## reactant complex of the gas-phase ligand exchange Ru(Me-amd)2(CO)2 + AlCl3 → Ru(Me-amd)Cl(CO)2 + Al(Me-amd)Cl2, singlet; Me-amd: N,N'-dimethylacetamidinate
ωB97X-D3(BJ) results
Ru-N distance (bond that the reaction breaks): 2.09 Å
Ru-N Mayer bond order (bond that the reaction breaks): 0.79
Al-Cl distance (bond that the reaction breaks): 2.12 Å
Al-Cl Mayer bond order (bond that the reaction breaks): 1.08
Ru-Cl distance (bond that the reaction forms): 4.21 Å
Ru-Cl Mayer bond order (bond that the reaction forms): 0.00

## protolysis reaction RuCl4(g) + (CH3)3CNH2(g) → Ru((CH3)3CNH)Cl3(g) + HCl(g)
ωB97X-D3(BJ) results
Ru-N distance (new bond in the first product): 1.77 Å
Ru-N Mayer bond order (new bond in the first product): 1.36
Hirshfeld charge on the Ru in the first product: 0.50 e
H-Cl distance (new bond in the second product): 1.28 Å
H-Cl Mayer bond order (new bond in the second product): 0.99